According to r²SCAN+U, the V₆Mg₅O₁₀F₂ (001) surface (#123) has a surface formation energy of 1.1 J/m2.

At the r2SCAN level, the (112) surface of Na4ScAs (I4/mmm) shows a surface formation energy of 0.3 J/m2.

According to r²SCAN+rVV10, the (101) surface of NaAuGa2Te4 (I-4) has a surface formation energy of 0.2 J/m2.

According to r²SCAN+rVV10, the (211) surface of HgZnO2 (I-4m2) (remark: may be polar) has a surface formation energy of 0.6 J/m2.